First-principles data

AuVTi2 [P42/mmc], Zr(Ti), 1 of 16 replaced / DFT (PBEsol) / DOS within ~0.4 eV of EF 1.020 states/eV per atom
WSi(101) [P4/nmm], film 11.0 angstroms in thickness / DFT (PBEsol) / DOS within ~0.2 eV of EF 0.352 states/eV per atom
Al5Y4La(101) [P4/mmm], film 10.6 angstroms in thickness / r²SCAN+SOC / DOS within ~0.2 eV of EF 0.652 states/eV per atom
BiGaPt2Zr2 [I-42d], Zn(Ga), 1 of 4 replaced / r2SCAN meta-GGA / cell length a 6.360 Å / c 12.69 Å / doped-site bond distance d_avg, averaged over the 4 nearest neighbours 2.722 Å / change in average atomic volume 0.203 %